formula  system  theory  remark  result
amorphous SiO2 with 4.1 OH per nm²  band of the Si-O stretch of OH bonded to Si (mixed with the motion of the slab's own bonds; the higher in wavenumber of 2 such; one mode per cell) at the reacting site before the step O-H* + SiHCl3 → O-SiHCl2* + HCl, 1.5 nm² cell  rev-vdW-DF2  not checked against measurements; one small patch, and a learned potential made the glass  out-of-plane IR intensity per cell 48 km/mol
clean Si(001)-2×1  band of the bend of GeH bonded to three Si (2 modes per cell) at the reacting site after the step AsH3(g) → AsH2* + H* (at neighbouring atoms of two dimers in one row (bare Ge and bare Ge)), 2.4 nm² cell  PBEsol  not checked against measurements; the product may have lower forms; rough, from few k-points  IR band intensity per simulation cell (sum over both field directions parallel to the surface) 780 km/mol